Computed values

Ra3Ir4Sn4 (110) surface (I-43m), terminated at a different atomic plane | r2SCAN+rVV10 | surface energy per unit area: 1.02 J m-2
BaPd (221) surface (Pm-3m) | DFT-PBE (remark: perhaps lowered by a distortion) | surface energy per unit area: 0.45 J m-2
LiAlSnO4 (001) surface (Imma) | DFT-r2SCAN | surface energy per unit area: 1.16 J m-2
LuPtSn (F-43m), (110) surface | r2SCAN+rVV10 | surface energy per unit area: 1.49 J m-2
Chevrel-phase TlMo6S8 (01-12) surface | DFT-r2SCAN | surface energy per unit area: 0.42 J m-2
WCoP (210) surface (Pnma), non-spin-polarized | DFT-r2SCAN | surface energy per unit area: 2.02 J m-2
BaGaPbH (01-12) surface (P3m1) | r2SCAN+rVV10 | surface energy per unit area: 0.85 J m-2
Pt2CuZn (101) surface (P4/mmm) | DFT-r2SCAN | surface energy per unit area: 1.86 J m-2
Au2Be (001) surface (I4/mmm) | DFT-PBE | surface energy per unit area: 0.66 J m-2
Lu3Ir (010) surface (Pnma) | DFT-r2SCAN | surface energy per unit area: 1.17 J m-2
CsPtPb4 (001) surface (P4/nbm) | DFT-PBE | surface energy per unit area: 0.17 J m-2
KCu4Ge2 (0001) surface (R-3m) | DFT-r2SCAN | surface energy per unit area: 0.50 J m-2
Ba3Y4O9 (01-12) surface (R3), terminated at a different atomic plane | DFT-r2SCAN | surface energy per unit area: 0.94 J m-2
K2CaRuH6 (111) surface (Fm-3m) | r2SCAN+rVV10 | surface energy per unit area: 0.70 J m-2
Ta3Mo2C4 (10-14) surface (R-3m) | r2SCAN+rVV10 | surface energy per unit area: 2.85 J m-2
Nb3Sb4Te3 (110) surface (Im-3m) | DFT-r2SCAN | surface energy per unit area: 0.81 J m-2
LaThTc4 (P-3m1), (0001) surface | DFT-PBE | surface energy per unit area: 1.10 J m-2
AcCuSi3 (111) surface (I4mm) | DFT-r2SCAN | surface energy per unit area: 0.92 J m-2
Li2BaI4 (101) surface (Pnma) | r2SCAN+rVV10 | surface energy per unit area: 0.27 J m-2
Cs3LuAs2 (100) surface (Ibam) | r2SCAN+rVV10 | surface energy per unit area: 0.22 J m-2
LuAuSi (10-11) surface (P-6m2) | r2SCAN+rVV10 | surface energy per unit area: 1.81 J m-2
BaS2 (10-1) surface (C2/c) | r2SCAN+rVV10 | surface energy per unit area: 0.36 J m-2
TcPt3B (01-12) surface (P3m1) | DFT-r2SCAN | surface energy per unit area: 1.62 J m-2
Ba4Bi3 (100) surface (I-43d) | DFT-PBE | surface energy per unit area: 0.35 J m-2
Cs3SrSnCl7 (I4mm), (101) surface | r2SCAN+rVV10 | surface energy per unit area: 0.20 J m-2
AcAlGe (112) surface (I4_1md) | DFT-r2SCAN | surface energy per unit area: 0.84 J m-2
YPd (Cmcm), (111) surface | DFT-r2SCAN | surface energy per unit area: 1.12 J m-2
LiMgI3 (10-11) surface (P-31m) | r2SCAN+rVV10 (remark: perhaps lowered by a distortion) | surface energy per unit area: 0.07 J m-2
ThIr2 (331) surface (Fd-3m) | DFT-PBE | surface energy per unit area: 1.74 J m-2
BaAuSi (10-12) surface (P6_3/mmc) | DFT-PBE | surface energy per unit area: 0.55 J m-2
Rh2P (Fm-3m), (110) surface | DFT-PBE | surface energy per unit area: 1.66 J m-2
Li2Ce4N4Se3 (0001) surface (R-3m) | r2SCAN+rVV10 | surface energy per unit area: 0.45 J m-2